a collision-limit estimate on PBE0-D3(BJ) with Lindemann falloff run on gas-phase reaction Pt(CH3)2(cod) → Pt(CH3)(cod) + CH3, cod: 1,5-cyclooctadiene (remark: not checked against measurements) finished: log10 of an upper bound on the rate constant in s⁻¹ (300 °C, in 100 Pa of N2) = -7.3
a collision-limit estimate on r²SCAN-D4//PBE0-D3(BJ) with Lindemann falloff run on gas-phase reaction Al(C2H5)Br2 → AlBr2 + C2H5 (remark: not checked against measurements) finished: log10 of an upper bound on the rate constant in s⁻¹ (300 °C, in 100 Pa of N2) = -7.2
a collision-limit estimate on r²SCAN-D4//PBE0-D3(BJ) with Lindemann falloff run on gas-phase reaction CHCCHO → CHCCO + H (remark: not checked against measurements) finished: log10 of an upper bound on the rate constant in s⁻¹ (300 °C, in 100 Pa of N2) = -14.6
a collision-limit estimate on r²SCAN-D4//PBE0-D3(BJ) with Lindemann falloff run on gas-phase reaction Al(C2H5)2(MeCp) → Al(C2H5)2 + MeCp (remark: not checked against measurements) finished: log10 of an upper bound on the rate constant in s⁻¹ (300 °C, in 100 Pa of N2) = -7.7